formula; symmetry; case; method; remark; result
4H-SiC; P63mc; Se on C's site, 4H polytype, hexagonal (h) C site, charge +2, no free-carrier scattering, averaged over directions; PBEsol (partly with r²SCAN force constants) + T-matrix and Boltzmann transport; "the same calculation in r2SCAN missed its lab check on dopants that give free carriers; the defect's scattering is probably a little low; rough, as it's largely extrapolated to long waves"; κL at 300 K with 1 × 10²¹ defects/cm³ 63.8 W m⁻¹ K⁻¹
wurtzite aluminum nitride; -; substitutional W impurity at the Al site, +3 charge state, excluding phonon scattering by free carriers, isotropic average; PBEsol (partly with r²SCAN force constants) + T-matrix and Boltzmann transport; "the same calculation in r2SCAN missed its lab check on dopants that give free carriers; the defect's scattering is probably a little low"; "lattice thermal conductivity (LTC) with 1 × 10^17 defects/cm^3 at T = 300 K 310 W m⁻¹ K⁻¹; κ_lat(300 K) at a defect concentration of 1×10¹⁸ cm⁻³ 289 W m⁻¹ K⁻¹; kL (300 K, defect conc. 1e19 cm⁻³) 206 W m⁻¹ K⁻¹; 300 K lattice thermal conductivity at a defect density of 1E20 cm-3 80.0 W m⁻¹ K⁻¹"